Simulation summary

At the GGA-PBEsol level, rhombohedral Mg4ZnS3Se2 (R3m) shows a computed Eg (direct) of 2.121 eV.
According to GW (G₀W₀@HSE06), hexagonal CaCdAsH (P6_3mc) (on the lattice of CaCdPH) has a computed Eg (direct) of 2.665 eV.
At the BLYP level, tetragonal Li2MgCdAs2 (P-4m2) shows a computed Eg (direct) of 0.922 eV.
According to r2SCAN+SOC, rhombohedral Mo3S5Se (R3) has a computed Eg (direct) of 0.649 eV.